Relaxed structures from a DFT study of interstitial Ag at the Cd core of the 30° Shockley partial in CdTe (F-43m)

They can include metastable forms and reference structures, such as a clean host or a free molecule. Learned potentials proposed many of the starting structures, and made any amorphous part.

Carriers that the clean core traps (288 Cd and 288 Te atoms, charge -1), relaxed in r2SCAN:
576
Lattice="24.8616 -22.7179 1.0841 23.4425 22.7179 -1.3517 0 0 18.5481" pbc="T T T"
Cd 33.179 11.873 -0.666
Te 30.52 10.887 -0.551
Cd 17.086 11.752 -0.553
Te 17.123 14.615 -0.551
Te 19.813 7.054 -0.49
Te 27.888 7.087 -0.455
Cd 30.543 8.061 -0.53
Te 22.479 10.843 -0.488
Cd 25.154 11.8 -0.489
Te 25.174 14.64 -0.464
Cd 19.813 15.552 -0.473
Cd 27.851 15.613 -0.506
Cd 27.958 4.255 -0.359
Cd 22.488 7.998 -0.449
Te 19.88 18.404 -0.391
Te 27.897 18.445 -0.421
Cd 22.574 19.371 -0.373
Te 30.877 -0.51 -0.13
Cd 17.449 0.372 -0.054
Cd 25.519 0.467 -0.137
Cd 33.489 0.513 -0.128
Te 20.356 -4.251 0.128
Cd 31.102 -3.351 0.108
Cd 23.015 -3.312 0.06
Te 36.62 -4.215 0.206
Te 17.766 -8.036 0.345
Cd 36.6 -7.099 0.324
Cd 15.045 -3.247 0.344
Cd 12.418 -7.075 0.614
Cd 39.329 -3.388 0.606
Te 9.739 -8.032 0.731
Te 12.4 -4.28 0.69
Cd 7.136 -3.281 0.848
Te 39.591 -0.508 0.904
Te 47.587 -0.501 0.854
Cd 44.941 0.466 0.914
Te 7.233 -0.449 0.962
Cd 4.598 0.501 1.085
Te 4.871 3.333 1.325
Cd 7.594 4.253 1.336
Cd 39.952 4.378 1.322
Te 7.654 7.106 1.44
Te 39.928 7.181 1.407
Cd 37.232 0.757 1.567
Te 13.119 3.176 1.616
Te 37.251 3.514 1.636
Cd 10.373 7.977 1.553
Cd 34.537 8.133 1.628
Te 34.532 10.943 1.644
Cd 13.07 11.782 1.642
Te 15.763 7.031 1.735
Cd 15.777 4.165 1.784
Te 31.9 7.116 1.786
Cd 18.441 7.971 1.821
Te 18.444 10.829 1.773
Te 26.505 10.864 1.828
Cd 21.124 11.773 1.828
Cd 29.174 11.834 1.772
Te 21.156 14.622 1.845
Te 29.182 14.663 1.805
Te 21.266 3.299 1.936
Cd 31.937 4.295 1.869
Te 23.86 7.077 1.876
Cd 26.527 8.029 1.861
Cd 23.838 15.58 1.858
Te 23.896 18.422 1.94
Cd 26.581 19.401 1.905
Cd 13.594 0.305 1.987
Te 29.311 3.292 1.967
Cd 23.931 4.238 1.97
Te 26.875 -0.492 2.191
Te 34.87 -0.506 2.203
Cd 21.511 0.472 2.174
Cd 29.523 0.466 2.174
Te 18.874 -0.487 2.26
Cd 24.399 -18.446 2.44
Te 24.38 -4.257 2.383
Te 32.494 -4.269 2.441
Cd 27.05 -3.326 2.373
Te 21.714 -19.422 2.513
Te 24.471 -15.609 2.527
Cd 27.159 -14.658 2.5
Te 27.176 -11.816 2.524
Cd 29.864 -10.887 2.539
Te 21.782 -8.028 2.543
Te 29.85 -8.038 2.495
Cd 24.454 -7.091 2.484
Cd 35.186 -3.376 2.489
Cd 19.008 -3.31 2.453
Cd 19.174 -14.617 2.621
Te 35.245 -11.872 2.622
Cd 21.822 -10.855 2.568
Cd 32.539 -7.131 2.55
Te 16.371 -4.287 2.628
Te 19.146 -11.799 2.666
Te 37.946 -8.061 2.657
Cd 16.421 -7.096 2.672
Cd 13.772 -10.85 2.848
Cd 40.644 -7.161 2.849
Te 13.754 -8.041 2.914
Te 40.699 -4.294 2.923
Cd 43.412 -3.371 3.013
Cd 11.124 -3.279 3.036
Cd 8.412 -7.075 3.058
Te 8.44 -4.257 3.147
Te 43.592 -0.52 3.222
Cd 40.979 0.511 3.229
Te 11.188 -0.475 3.329
Cd 8.579 0.535 3.262
Te 3.266 -0.475 3.397
Cd 0.618 0.48 3.448
Te 41.183 3.316 3.624
Te 8.949 3.344 3.662
Cd 38.589 8.12 3.739
Cd 11.719 4.175 3.864
Te 11.701 7.042 3.896
Te 35.902 7.215 3.936
Cd 35.856 4.419 3.968
Cd 14.399 7.949 4.05
Te 14.408 10.823 3.975
Cd 33.18 11.875 3.971
Te 17.213 3.278 4.146
Cd 30.543 8.062 4.107
Te 22.48 10.848 4.15
Te 30.52 10.888 4.085
Cd 17.091 11.759 4.088
Cd 25.156 11.803 4.148
Te 17.125 14.62 4.087
Cd 27.852 15.614 4.131
Te 33.287 3.32 4.195
Cd 19.881 4.219 4.244
Te 19.817 7.066 4.153
Te 27.888 7.087 4.181
Cd 22.493 8.005 4.191
Te 25.175 14.642 4.173
Cd 19.816 15.554 4.166
Te 19.88 18.405 4.247
Te 27.898 18.447 4.213
Te 25.305 3.297 4.299
Cd 27.957 4.255 4.277
Cd 22.575 19.371 4.266
Te 14.905 -0.506 4.496
Te 22.873 -0.482 4.502
Te 30.876 -0.509 4.508
Cd 25.522 0.468 4.498
Cd 33.489 0.513 4.51
Cd 17.525 0.469 4.581
Cd 28.408 -18.443 4.733
Te 28.42 -4.264 4.703
Cd 23.024 -3.312 4.697
Cd 31.1 -3.349 4.744
Te 25.71 -19.404 4.754
Cd 20.426 -18.436 4.839
Te 28.489 -15.6 4.816
Cd 31.191 -14.674 4.848
Cd 25.833 -10.873 4.841
Te 25.806 -8.034 4.806
Cd 28.485 -7.108 4.806
Te 20.369 -4.261 4.77
Te 36.62 -4.217 4.842
Te 20.47 -15.607 4.932
Cd 23.151 -14.649 4.851
Te 23.152 -11.815 4.883
Te 31.213 -11.821 4.861
Cd 33.915 -10.922 4.941
Te 33.915 -8.053 4.877
Cd 20.433 -7.085 4.865
Cd 15.028 -3.283 4.946
Cd 17.803 -10.859 4.994
Te 17.771 -8.043 4.985
Cd 36.599 -7.102 4.959
Te 15.122 -11.787 5.154
Cd 39.33 -3.39 5.243
Cd 12.42 -7.085 5.25
Te 12.396 -4.281 5.349
Te 9.738 -8.028 5.37
Cd 7.139 -3.285 5.477
Te 39.591 -0.51 5.541
Te 47.584 -0.501 5.492
Te 7.248 -0.452 5.586
Cd 44.938 0.466 5.551
Cd 4.611 0.502 5.72
Cd 12.497 0.301 5.828
Te 4.881 3.334 5.961
Cd 7.61 4.248 5.994
Cd 39.953 4.378 5.959
Te 39.929 7.18 6.044
Te 7.66 7.102 6.086
Cd 37.234 0.757 6.204
Te 13.035 3.166 6.183
Cd 10.382 7.957 6.236
Te 37.252 3.514 6.274
Cd 34.537 8.133 6.264
Te 34.533 10.943 6.28
Cd 13.065 11.787 6.28
Cd 15.745 4.071 6.442
Te 15.74 6.967 6.376
Te 31.9 7.117 6.423
Te 18.435 10.809 6.411
Cd 29.174 11.832 6.409
Te 29.179 14.66 6.442
Cd 31.937 4.295 6.506
Te 23.864 7.078 6.513
Cd 18.409 7.946 6.461
Cd 26.531 8.029 6.498
Te 26.505 10.864 6.465
Cd 21.115 11.762 6.466
Te 21.153 14.614 6.483
Cd 23.835 15.577 6.495
Cd 26.584 19.399 6.542
Te 21.274 3.298 6.578
Te 29.31 3.293 6.604
Cd 23.937 4.239 6.608
Te 23.897 18.42 6.577
Te 26.873 -0.491 6.829
Te 34.871 -0.506 6.84
Cd 21.52 0.469 6.808
Cd 29.522 0.466 6.812
Te 18.884 -0.48 6.891
Te 24.381 -4.256 7.024
Cd 27.051 -3.325 7.012
Te 21.712 -19.422 7.149
Cd 24.396 -18.445 7.077
Cd 27.157 -14.657 7.135
Te 29.85 -8.037 7.13
Cd 24.454 -7.09 7.123
Te 32.494 -4.268 7.076
Cd 35.186 -3.376 7.126
Cd 18.993 -3.308 7.073
Te 24.47 -15.608 7.163
Te 27.175 -11.815 7.159
Cd 21.823 -10.855 7.207
Cd 29.863 -10.886 7.174
Te 21.782 -8.028 7.185
Cd 32.539 -7.129 7.181
Cd 19.176 -14.618 7.26
Te 35.247 -11.885 7.271
Te 19.147 -11.8 7.306
Te 37.945 -8.058 7.294
Cd 16.422 -7.081 7.301
Te 16.358 -4.276 7.259
Cd 13.773 -10.846 7.484
Cd 40.643 -7.161 7.487
Te 13.757 -8.037 7.553
Te 40.699 -4.294 7.56
Cd 8.407 -7.076 7.698
Cd 43.411 -3.37 7.651
Cd 11.085 -3.218 7.666
Te 8.425 -4.261 7.787
Te 43.591 -0.52 7.86
Cd 8.645 0.427 7.901
Cd 40.978 0.511 7.867
Te 3.27 -0.476 8.027
Cd 0.621 0.479 8.082
Te 11.234 -0.487 8.156
Te 8.931 3.28 8.31
Te 41.183 3.317 8.262
Cd 38.589 8.121 8.375
Cd 11.703 4.032 8.523
Te 11.71 6.947 8.549
Cd 35.857 4.419 8.606
Te 35.902 7.216 8.573
Te 14.402 10.812 8.607
Cd 33.179 11.873 8.608
Cd 14.38 7.937 8.673
Cd 30.543 8.062 8.745
Te 30.52 10.887 8.723
Cd 17.086 11.752 8.721
Te 17.123 14.615 8.723
Te 17.201 3.227 8.791
Te 33.287 3.32 8.832
Te 19.813 7.054 8.784
Te 27.888 7.087 8.819
Cd 22.488 7.998 8.825
Te 22.479 10.843 8.786
Cd 25.154 11.8 8.785
Te 25.174 14.64 8.81
Cd 19.813 15.552 8.801
Cd 27.851 15.613 8.768
Te 25.306 3.296 8.938
Cd 19.853 4.203 8.873
Cd 27.958 4.255 8.915
Te 19.88 18.404 8.883
Te 27.897 18.445 8.853
Cd 22.574 19.371 8.901
Te 14.865 -0.557 8.963
Te 22.869 -0.481 9.144
Te 30.877 -0.51 9.144
Cd 25.52 0.467 9.137
Cd 33.49 0.513 9.147
Cd 17.449 0.373 9.22
Te 28.422 -4.265 9.34
Cd 23.015 -3.312 9.334
Te 25.71 -19.404 9.389
Cd 28.408 -18.445 9.364
Te 25.807 -8.035 9.443
Cd 28.487 -7.109 9.443
Te 20.356 -4.251 9.402
Cd 31.102 -3.351 9.382
Cd 20.426 -18.437 9.477
Te 28.485 -15.6 9.451
Cd 23.153 -14.65 9.488
Cd 31.183 -14.668 9.48
Te 23.154 -11.817 9.521
Te 31.211 -11.816 9.497
Cd 25.834 -10.874 9.479
Te 33.913 -8.041 9.512
Cd 20.428 -7.075 9.503
Te 36.62 -4.215 9.48
Te 20.471 -15.608 9.57
Cd 17.802 -10.852 9.63
Cd 33.909 -10.906 9.571
Te 17.766 -8.036 9.619
Cd 36.6 -7.099 9.598
Cd 15.045 -3.247 9.618
Te 15.122 -11.785 9.791
Cd 12.418 -7.075 9.888
Cd 39.33 -3.388 9.88
Te 9.739 -8.032 10.005
Te 12.4 -4.28 9.964
Cd 7.136 -3.281 10.122
Te 47.587 -0.501 10.127
Te 39.59 -0.508 10.179
Te 7.233 -0.449 10.236
Cd 44.94 0.466 10.188
Cd 4.598 0.501 10.359
Te 4.871 3.334 10.599
Cd 7.594 4.253 10.61
Cd 39.953 4.378 10.597
Te 7.654 7.106 10.714
Te 39.928 7.18 10.681
Cd 37.233 0.758 10.843
Cd 10.373 7.977 10.827
Te 13.119 3.176 10.89
Te 37.252 3.515 10.912
Cd 34.537 8.133 10.901
Te 34.532 10.943 10.917
Cd 13.07 11.782 10.916
Te 15.763 7.031 11.009
Te 18.444 10.829 11.047
Cd 29.174 11.834 11.046
Cd 15.777 4.165 11.058
Cd 31.938 4.295 11.143
Te 31.9 7.117 11.06
Cd 18.441 7.971 11.095
Cd 26.527 8.029 11.135
Te 26.505 10.864 11.102
Cd 21.124 11.773 11.102
Te 21.156 14.622 11.119
Te 29.182 14.663 11.079
Cd 23.838 15.58 11.132
Te 21.266 3.299 11.21
Te 29.312 3.292 11.241
Cd 23.931 4.238 11.244
Te 23.86 7.077 11.15
Te 23.896 18.422 11.214
Cd 26.581 19.401 11.179
Cd 13.593 0.306 11.26
Cd 21.511 0.472 11.448
Cd 29.524 0.466 11.448
Te 18.874 -0.487 11.534
Te 26.875 -0.491 11.465
Te 34.87 -0.505 11.478
Cd 27.05 -3.326 11.648
Cd 24.399 -18.446 11.714
Te 24.381 -4.257 11.657
Te 32.494 -4.269 11.715
Cd 19.008 -3.31 11.727
Te 21.713 -19.422 11.787
Te 24.471 -15.609 11.801
Cd 27.159 -14.658 11.774
Te 27.176 -11.816 11.798
Cd 21.822 -10.855 11.842
Cd 29.864 -10.887 11.814
Te 21.782 -8.028 11.817
Te 29.85 -8.038 11.769
Cd 24.454 -7.091 11.758
Cd 32.539 -7.131 11.824
Cd 35.186 -3.376 11.763
Cd 19.174 -14.617 11.896
Te 35.245 -11.872 11.895
Te 19.146 -11.799 11.94
Te 37.946 -8.061 11.931
Cd 16.421 -7.096 11.946
Te 16.371 -4.287 11.902
Cd 13.772 -10.85 12.122
Cd 40.643 -7.161 12.123
Te 13.754 -8.04 12.189
Te 40.699 -4.294 12.197
Cd 8.412 -7.075 12.332
Cd 43.412 -3.372 12.287
Cd 11.124 -3.279 12.31
Te 8.44 -4.257 12.422
Te 43.592 -0.52 12.496
Cd 8.579 0.535 12.536
Cd 40.978 0.509 12.503
Te 11.188 -0.475 12.604
Te 3.266 -0.475 12.67
Cd 0.618 0.48 12.722
Te 8.949 3.344 12.936
Te 41.183 3.315 12.898
Cd 38.589 8.119 13.013
Cd 11.719 4.175 13.139
Cd 35.857 4.419 13.243
Te 11.701 7.042 13.17
Te 35.902 7.215 13.21
Te 14.408 10.823 13.249
Cd 33.18 11.875 13.245
Cd 14.399 7.949 13.324
Te 17.213 3.278 13.42
Te 19.817 7.066 13.427
Cd 30.543 8.062 13.381
Te 22.48 10.848 13.424
Te 30.52 10.888 13.359
Cd 17.091 11.759 13.362
Cd 25.156 11.803 13.423
Te 17.125 14.62 13.361
Te 25.175 14.642 13.447
Cd 19.816 15.554 13.44
Cd 27.852 15.614 13.405
Te 33.287 3.32 13.469
Cd 19.881 4.219 13.518
Te 27.888 7.087 13.455
Cd 22.493 8.004 13.465
Te 19.88 18.405 13.521
Te 27.898 18.447 13.487
Cd 22.575 19.371 13.54
Te 25.305 3.297 13.573
Cd 27.957 4.255 13.551
Te 14.905 -0.506 13.77
Te 22.873 -0.482 13.776
Te 30.876 -0.509 13.782
Cd 25.523 0.468 13.772
Cd 33.489 0.513 13.785
Cd 17.525 0.469 13.856
Te 25.71 -19.404 14.028
Cd 28.408 -18.444 14.007
Te 20.369 -4.261 14.044
Te 28.42 -4.264 13.977
Cd 23.024 -3.312 13.971
Cd 31.1 -3.349 14.018
Cd 20.425 -18.436 14.113
Te 28.489 -15.6 14.09
Cd 31.191 -14.674 14.122
Cd 23.151 -14.649 14.125
Te 31.213 -11.821 14.135
Cd 25.833 -10.873 14.115
Te 25.806 -8.034 14.08
Cd 20.433 -7.085 14.139
Cd 28.485 -7.108 14.08
Te 36.62 -4.217 14.116
Te 20.47 -15.607 14.206
Te 23.152 -11.815 14.157
Cd 33.915 -10.922 14.215
Te 33.915 -8.053 14.151
Cd 36.599 -7.102 14.233
Cd 15.028 -3.283 14.22
Cd 17.803 -10.859 14.268
Te 17.771 -8.043 14.259
Te 15.122 -11.787 14.428
Cd 12.42 -7.085 14.525
Cd 39.33 -3.393 14.517
Te 9.738 -8.029 14.643
Te 12.396 -4.281 14.623
Cd 7.139 -3.285 14.751
Te 39.592 -0.511 14.816
Te 47.584 -0.501 14.766
Cd 44.938 0.466 14.825
Te 7.248 -0.452 14.86
Cd 4.61 0.502 14.994
Cd 12.498 0.301 15.103
Te 4.882 3.334 15.235
Cd 39.953 4.377 15.232
Cd 7.61 4.248 15.268
Te 39.929 7.18 15.318
Te 7.66 7.102 15.36
Cd 37.234 0.757 15.477
Te 13.035 3.166 15.457
Te 37.252 3.514 15.549
Cd 10.382 7.957 15.51
Cd 34.537 8.133 15.537
Te 34.533 10.943 15.554
Cd 13.065 11.787 15.554
Cd 15.745 4.071 15.716
Te 15.74 6.967 15.65
Te 31.9 7.117 15.697
Cd 18.409 7.946 15.735
Te 18.435 10.809 15.685
Te 26.505 10.864 15.739
Cd 21.115 11.762 15.74
Cd 29.174 11.832 15.683
Te 29.179 14.66 15.716
Cd 31.937 4.295 15.78
Te 23.864 7.078 15.787
Cd 26.531 8.029 15.772
Te 21.153 14.614 15.757
Cd 23.835 15.577 15.769
Cd 26.584 19.399 15.817
Te 21.274 3.298 15.852
Te 29.31 3.293 15.878
Cd 23.937 4.239 15.882
Te 23.897 18.42 15.851
Te 26.873 -0.491 16.103
Te 34.872 -0.505 16.114
Cd 21.52 0.469 16.082
Cd 29.522 0.466 16.086
Te 18.884 -0.481 16.165
Te 24.381 -4.256 16.298
Te 32.494 -4.268 16.35
Cd 18.993 -3.308 16.347
Cd 27.051 -3.325 16.286
Te 21.712 -19.422 16.423
Cd 24.396 -18.446 16.351
Te 24.47 -15.609 16.437
Cd 27.157 -14.657 16.409
Te 27.175 -11.815 16.433
Cd 29.863 -10.886 16.448
Te 29.85 -8.037 16.404
Cd 24.454 -7.09 16.397
Cd 35.186 -3.375 16.4
Cd 19.175 -14.618 16.534
Te 35.247 -11.885 16.545
Cd 21.823 -10.855 16.481
Te 21.782 -8.028 16.459
Cd 32.539 -7.128 16.455
Te 16.358 -4.276 16.533
Te 19.147 -11.8 16.58
Te 37.945 -8.058 16.568
Cd 16.421 -7.081 16.575
Cd 13.772 -10.847 16.758
Te 13.757 -8.038 16.827
Cd 40.643 -7.161 16.761
Te 40.699 -4.294 16.835
Cd 43.411 -3.371 16.924
Cd 11.085 -3.218 16.94
Cd 8.407 -7.077 16.972
Te 8.425 -4.261 17.06
Te 43.591 -0.52 17.134
Cd 40.979 0.512 17.141
Cd 8.645 0.427 17.175
Te 3.27 -0.476 17.302
Te 11.234 -0.487 17.43
Cd 0.621 0.479 17.357
Te 41.183 3.318 17.536
Te 8.931 3.281 17.584
Cd 38.589 8.121 17.649
Cd 11.703 4.032 17.797
Te 11.71 6.947 17.823
Te 35.902 7.217 17.847
Cd 35.856 4.421 17.879
Cd 14.38 7.937 17.947
Te 14.402 10.812 17.881
Te 17.201 3.227 18.065
Te 33.286 3.32 18.106
Cd 19.853 4.203 18.147
Te 14.865 -0.557 18.237
Te 25.306 3.296 18.212
Te 22.869 -0.481 18.418
Cd 28.408 -18.445 18.638
Te 28.422 -4.265 18.614
Te 25.71 -19.404 18.663
Te 28.485 -15.6 18.725
Te 25.808 -8.035 18.717
Cd 28.487 -7.109 18.717
Cd 20.427 -18.437 18.751
Te 20.472 -15.608 18.844
Cd 23.153 -14.65 18.762
Cd 31.183 -14.668 18.754
Te 23.154 -11.816 18.795
Te 31.211 -11.816 18.771
Cd 25.835 -10.874 18.753
Cd 33.909 -10.906 18.845
Te 33.913 -8.041 18.786
Cd 20.428 -7.076 18.777
Cd 17.802 -10.852 18.904
Te 15.122 -11.786 19.064
